Crystal, Case, Functional, Remark, Distance from the attacked Ta to the leaving N [Å], Distance from the attacked Ta to the molecule's Cl [Å], Distance from the molecule's Cl to the transferred H [Å], Distance from the leaving N to the transferred H [Å]
Ta3N5 in non-crystalline form, "reaction Ta-N + HCl → Ta-Cl + H-N of one molecule with one Ta-N bond, FS of the reaction at a single 1.92 Å bond chosen for low ETS, 5 N around the attacked Ta and 3 Ta around the leaving N, its other bonds at 104° and 141° to this one", r2SCAN+rVV10, a learned potential made the glass; other bonds change too; the molecule falls apart with no barrier; the attacked bond doesn't fully break, 2.02, 2.62, 3.82, 1.03